Computed values

* tetragonal ordered Cd0.5Hg0.5Te(110) surface [I-42d], film 13.8 angstroms in thickness: BLYP valence band maximum below the vacuum level 4.78 eV
* trigonal SrAu2AgZn2(11-20) surface [P-3m1], film 6.7 angstroms in thickness: HSE06 (remark: doubtful: it includes the strain energy of another functional's geometry) surface energy γ 0.79 J/m2
* monoclinic Ta2PtPd4(100) surface [C2/m], film 8.9 angstroms in thickness: HSE06 work function Φ 4.56 eV
* Li2Al2Se3S [C2]: revTPSS average electron effective mass 0.40 m0
* tetragonal RuRhNi2Cu8 [I4/mmm]: HSE06 magnetic moment per atom 0.33 μB/atom
* trigonal Ir2Rh7(11-20) surface [P-31m], film 7.0 angstroms in thickness: HSE06 calculated bandgap 0.00 eV
* K2PdF3Br [Amm2], (010) surface, 14.8 Å film: HISS+SOC calculated bandgap 3.20 eV
* tetragonal Mo2RuNi(100) surface [I4/mmm], film 7.6 angstroms in thickness: r2SCAN average nearest-neighbor distance 2.574 Å, z_max − z_min of the slab's atomic positions 5.543 Å, minimum atomic pair distance r_min 2.556 Å
* orthorhombic MgZr3Pt2PdIn2(010) surface [Amm2], film 19.6 angstroms in thickness: v2-sregTM D(E) averaged from about 0.2 eV below to about 0.2 eV above EF 0.720 states/eV per atom
* trigonal ordered Sn0.4375Ge0.4375Si0.125 [P3m1], neutral germanium vacancy (VGe) (site 1 of 7), pure-element reservoirs, 48-atom supercell: MACE-MPA-0 (machine-learned potential) defect formation energy 1.27 eV
* tetragonal RbLi2F3 [I4/mmm]: PET-MAD-S 1.6 (machine-learned potential) elastic stiffness coefficient c44 20.96 GPa, νH 0.317
* trigonal Sn5Te7 [P-3m1], bismuth-for-tin substitution (BiSn) (site 2 of 3), substitution level 1/15: HSE12s D(E) averaged from about 0.4 eV below to about 0.4 eV above EF 0.432 states/eV per atom
* orthorhombic Mg3SiS [Imma]: vdW-DF2 average volume per atom 22.8 Å³ per atom
* pyrochlore-type Sc2Si2O7: HSE06 calculated bandgap 5.67 eV
* monoclinic Pd2AsTe(010) surface [P2_1/c], film 16.1 angstroms in thickness: r2SCAN work function Φ 5.06 eV
* tetragonal SrPd4In6 [I-42m]: r²SCAN+D3(BJ)-ATM formation energy -0.58 eV atom⁻¹
* tetragonal Ta3W2Mo [P4/mmm]: PBEsol average volume per atom 16.5 Å³ per atom
* FeCo6Pd [P3m1], (11-20) surface, 6.3 Å film: HSE06 (remark: doubtful: it includes the strain energy of another functional's geometry) surface energy γ 1.48 J/m2
* Ti3Nb2Ge3 [P63/mcm], neutral Nb-on-Ge antisite, 32-atom cell: r2SCAN D(E) averaged from about 0.4 eV below to about 0.4 eV above EF 0.700 states/eV per atom
* VMnCoSi [F-43m], (110) surface, 4.0 Å film: PBEsol (remark: doubtful) average nearest-neighbor distance 2.284 Å, z_max − z_min of the slab's atomic positions 2.050 Å, minimum atomic pair distance r_min 2.213 Å
* orthorhombic BeSiN2 [Pna2_1], selenium-for-nitrogen substitution (SeN) (site 2 of 2), substitution level 1/32: PET-OMat-S+D3(BJ) (machine-learned potential) substitution energy 4.79 eV
* trigonal Ga2Al4N3P3 [P3m1], neutral copper in an interstitial position (Cu_{i}), 48-atom simulation cell: HSE06 calculated widest band gap in the vicinity of the Fermi level 0.252 eV, calculated occupied-unoccupied gap 0.000 eV
* cubic LiTaCoAl(110) surface [F-43m], film 12.5 angstroms in thickness: r2SCAN surface energy γ 2.35 J/m2
* Ta2Ni3Al [P63/mmc]: EAM (force field) elastic stiffness coefficient c44 26.07 GPa, νH 0.376, vL (polycrystal) 4.162 km s⁻¹, transverse sound velocity vt of the polycrystalline aggregate 1.857 km s⁻¹, elastic Debye temperature θD 260.0 K